DFT results

* VMo (space group Imma): r²SCAN ρ(300 K) 8 μΩ cm
* LiPdGa<sub>2</sub> (space group Fm-3m): GGA-PBEsol (remark: doubtful: two programs disagree under PBEsol) ρ(300 K) 10 μΩ cm
* Sr3ZnMg3Si2 (space group P-62m): GGA-PBEsol ρ(300 K) 64 μΩ cm
* IrRh (space group R-3m): r²SCAN ρ(300 K) 6 μΩ cm
* WPd<sub>3</sub> (space group P6<sub>3</sub>/mmc): GGA-PBEsol ρ(300 K) 22 μΩ cm
* Sc<sub>3</sub>Ru<sub>3</sub>BP<sub>2</sub> (space group P-62m): GGA-PBEsol ρ(300 K) 37 μΩ cm
* WCu (space group P4/mmm): r²SCAN ρ(300 K) 15 μΩ cm
* SrMgGa2Al (space group I-4m2): GGA-PBEsol ρ(300 K) 16 μΩ cm
* HfMoGa (space group Imma): r²SCAN ρ(300 K) 29 μΩ cm
* TiNb (space group Imma): GGA-PBEsol (remark: doubtful) ρ(300 K) 54 μΩ cm; vs expt.: Nb0.5Ti0.5 (alloy, Im-3m): resistivity 70 μΩ cm (300 K, arc-melted, cold rolled, annealed 70 h at 1000 C, water quenched)
* ScAg<sub>2</sub>In<sub>4</sub> (space group P4/mmm): GGA-PBEsol ρ(300 K) 16 μΩ cm
* HfRhPdZn (space group I-4m2), using the HfRhNiZn cell parameters: GGA-PBEsol ρ(300 K) 9 μΩ cm
* TiTa<sub>2</sub>Ru (space group I4/mmm): GGA-PBEsol ρ(300 K) 15 μΩ cm
* RePt3 (space group I4/mmm): GGA-PBEsol ρ(300 K) 10 μΩ cm
* Ta<sub>3</sub>Rh (space group Pm-3n): GGA-PBEsol ρ(300 K) 26 μΩ cm
* Rh<sub>4</sub>CuAl<sub>5</sub> (space group P-6m2): r²SCAN ρ(300 K) 14 μΩ cm